Y2NiIrSi4 (Amm2) by r²SCAN => L* 75, CIE a* -4, b* value 5, CIELAB chroma C* 6